Q: What does EAM (force field) give for Ti2AgNiAl2 (P-6m2)?
A: The lowest zone-center optical phonon frequency (negative if imaginary) is -32.24 cm⁻¹.

Q: What does PBEsol give for SnInCuSe4 (I-4, tetragonal)?
A: The lowest zone-center optical phonon frequency (negative if imaginary) is 60.79 cm⁻¹ and the lattice thermal conductivity κ_L along c at 300 K is 4.204 W/m-K.

Task: estimate the GFN1-xTB (tight binding) result for Pb3CdTe4 (C2/m).
Answer: lowest zone-center optical phonon frequency (negative if imaginary) 60.88 cm⁻¹

Q: What does r2SCAN give for Ga2InNAs2 (Imm2, orthorhombic) (+1.12% shear strain between [100] and [001])?
A: The lowest zone-center optical phonon frequency (negative if imaginary) is 62.98 cm⁻¹.

Task: estimate the r2SCAN result for TiSe (P-6m2).
Answer: lowest zone-center optical phonon frequency (negative if imaginary) 254.5 cm⁻¹

Q: What does PET-OMat-S (machine-learned potential) give for TaNb2W3 (P4/mmm)?
A: The lowest zone-center optical phonon frequency (negative if imaginary) is 68.08 cm⁻¹.

Q: What does PET-MAD-S 1.6 (machine-learned potential) give for L12 InPt3 (Pm-3m, cubic)?
A: The lowest zone-center optical phonon frequency (negative if imaginary) is 103.5 cm⁻¹.

Task: estimate the HSE06 result for ZnK2RbCsP2 (R3m, rhombohedral).
Answer: lowest zone-center optical phonon frequency (negative if imaginary) 37.36 cm⁻¹

Task: estimate the MACE-MPA-0 (machine-learned potential) result for Ga6AuCa (P4/mmm, tetragonal).
Answer: lowest zone-center optical phonon frequency (negative if imaginary) 36.50 cm⁻¹

Q: What does r2SCAN give for RuCo3Al4 (P4/mmm)?
A: The lowest zone-center optical phonon frequency (negative if imaginary) is 123.0 cm⁻¹.

Q: What does r2SCAN give for Ga4ZnP4S (R3m, rhombohedral)?
A: The lowest zone-center optical phonon frequency (negative if imaginary) is 57.56 cm⁻¹, the mean κ_lat (T = 300 K) is 34.56 W/m-K, the basal-plane (⊥ c) lattice thermal conductivity at T = 300 K is 36.91 W/m-K and the isotropic average of the lattice thermal conductivity tensor at 300 K in the absence of isotopic disorder is 36.50 W/m-K.

Task: estimate the HSE06 result for K6H4IBr (C2/m).
Answer: lowest zone-center optical phonon frequency (negative if imaginary) 42.65 cm⁻¹

Task: estimate the PET-MAD-S 1.6 (machine-learned potential) result for Pb5ZnSe6 (C2/m).
Answer: lowest zone-center optical phonon frequency (negative if imaginary) -78.27 cm⁻¹

Q: What does r2SCAN+D3(BJ)-ATM give for Ca4P2ClI (R-3m, rhombohedral)?
A: The lowest zone-center optical phonon frequency (negative if imaginary) is 56.33 cm⁻¹, the one-third of the trace of the high-frequency dielectric tensor is 5.226, the zero-frequency electronic refractive index (directional average) is 2.286 and the optical anisotropy Δn (n_e − n_o) is -0.144.

Task: estimate the PBEsol+D4 result for Cs2NaInCl6 (Fm-3m) (on the lattice of Cs2AgInCl6).
Answer: lowest zone-center optical phonon frequency (negative if imaginary) 26.28 cm⁻¹

Q: What does r2SCAN give for ScSbTi4O11 (Cm, monoclinic)?
A: The lowest zone-center optical phonon frequency (negative if imaginary) is -137.9 cm⁻¹, the one-third of the trace of the high-frequency dielectric tensor is 5.743 and the zero-frequency electronic refractive index (directional average) is 2.396.

Q: What does optB86b-vdW give for Sc2RhNi (P4/mmm)?
A: The lowest zone-center optical phonon frequency (negative if imaginary) is 126.3 cm⁻¹.

Task: estimate the PBEsol result for IrTi (Pmma, orthorhombic).
Answer: lowest zone-center optical phonon frequency (negative if imaginary) 47.34 cm⁻¹

Q: What does PBEsol give for AlY2N3 (Immm, orthorhombic) (+1.6% biaxial strain in the (010) plane)?
A: The lowest zone-center optical phonon frequency (negative if imaginary) is -266.2 cm⁻¹.

Task: estimate the r2SCAN result for GaAl3P2As2 (R3m) (on the lattice of GaAl3P2Sb2).
Answer: lowest zone-center optical phonon frequency (negative if imaginary) 67.37 cm⁻¹

Q: What does r2SCAN give for MgGeAsP (I212121, orthorhombic)?
A: The lowest zone-center optical phonon frequency (negative if imaginary) is 94.45 cm⁻¹, the one-third of the trace of the high-frequency dielectric tensor is 9.143 and the zero-frequency electronic refractive index (directional average) is 3.024.

Q: What does r2SCAN give for BSiPN4 (R3, rhombohedral)?
A: The lowest zone-center optical phonon frequency (negative if imaginary) is 199.2 cm⁻¹, the one-third of the trace of the high-frequency dielectric tensor is 3.555, the zero-frequency electronic refractive index (directional average) is 1.885 and the optical anisotropy Δn (n_e − n_o) is -0.017.

Q: What does rigid-ion Morse (force field) give for GdScO3 (Pnma) (-1% uniaxial strain along [001])?
A: The lowest zone-center optical phonon frequency (negative if imaginary) is 68.97 cm⁻¹.

Task: estimate the r2SCAN result for Al2GaScN4 (P3m1, trigonal) (+0.5% uniaxial strain along [0001]).
Answer: lowest zone-center optical phonon frequency (negative if imaginary) 114.7 cm⁻¹, mean κ_lat (T = 300 K) 73.29 W/m-K, basal-plane (⊥ c) lattice thermal conductivity at T = 300 K 93.37 W/m-K, lattice thermal conductivity κ_L along c at 300 K 33.13 W/m-K and isotropic average of the lattice thermal conductivity tensor at 300 K in the absence of isotopic disorder 74.92 W/m-K

Q: What does optB86b-vdW give for Ru3TiC (Pm-3m, cubic)?
A: The lowest zone-center optical phonon frequency (negative if imaginary) is 117.8 cm⁻¹.

Q: What does HSE06 give for AlTl2H5 (P4/mmm, tetragonal)?
A: The lowest zone-center optical phonon frequency (negative if imaginary) is -113.0 cm⁻¹.

Task: estimate the PBEsol result for La4AlGa3 (Cm) (+2% biaxial strain in the (001) plane, other dimensions held).
Answer: lowest zone-center optical phonon frequency (negative if imaginary) 59.96 cm⁻¹

Task: estimate the r2SCAN result for Hf2Ba3O7 (I4/mmm, tetragonal).
Answer: lowest zone-center optical phonon frequency (negative if imaginary) 64.43 cm⁻¹

Task: estimate the optB88-vdW result for V2Co (I4/mcm).
Answer: lowest zone-center optical phonon frequency (negative if imaginary) 152.3 cm⁻¹

Q: What does MACE-MPA-0 (machine-learned potential) give for BaSi2 (P4332) (+2% biaxial strain in the (111) plane, other dimensions held)?
A: The lowest zone-center optical phonon frequency (negative if imaginary) is 60.65 cm⁻¹.

Q: What does PET-OMAD-S+D3(BJ) (machine-learned potential) give for XeF2 (I4/mmm, tetragonal) (at 6 GPa)?
A: The lowest zone-center optical phonon frequency (negative if imaginary) is 186.4 cm⁻¹.

Q: What does r2SCAN+rVV10 give for TiTe2 (I4/mmm, tetragonal)?
A: The lowest zone-center optical phonon frequency (negative if imaginary) is -41.53 cm⁻¹.